First-principles data

a-In–Ga–Zn–O with cation ratio In:Ga:Zn = 10:1:1, O atom (of those within 4 Å) whose 1s level changes most at an O vacancy (charge +2) by r2SCAN with a full core hole (remark: such values missed their lab check; a learned potential made the glass; some sites aren't minima in HSE06; some sites include a lasting rearrangement of the glass) => shift of the intensity-weighted mean energy of the oxygen K-edge absorption from the same atom's defect-free value, averaged across the 8 sites where the absorber is bound to 3 In and 1 Zn -0.34 eV, averaged shift in the mean absorption energy of the O K edge relative to the same atom without the defect, 10 sites bonded to 4 In -0.06 eV
a-InGaZnO4 model prepared by cooling at 3 K/ps, O atom (of those within 4 Å) whose 1s level changes most at an O vacancy (charge +2) by r2SCAN with a full core hole (remark: such values missed their lab check; a learned potential made the glass; some sites aren't minima in HSE06; some sites include a lasting rearrangement of the glass) => averaged shift in the mean absorption energy of the O K edge relative to the same atom without the defect, 3 sites bonded to 3 In -0.08 eV, per-atom defect-induced shift of the O K-edge centroid, averaged over the 3 O sites coordinated by 1 In, 2 Ga and 1 Zn 0.03 eV, per-atom defect-induced shift of the O K-edge centroid, averaged over the 4 O sites coordinated by 1 In, 1 Ga and 1 Zn 0.04 eV, per-atom defect-induced shift of the O K-edge centroid, averaged over the 4 O sites coordinated by 1 In, 1 Ga and 2 Zn -0.21 eV